Calculated properties

crystal; space group; system; theory; remark; density of states N(E) averaged over approximately EF ± 0.2 eV [states/eV per atom]
AlTiSiN(10-10) slab; #186; 12.3 Å film; r2SCAN; doubtful: the cells may differ in a second way, such as a distortion that only some of them made, so their differences needn't come from the stated change; 0.498
TiCuB; Cmcm; (001) surface, 6.0 Å film; HSE06; -; 0.434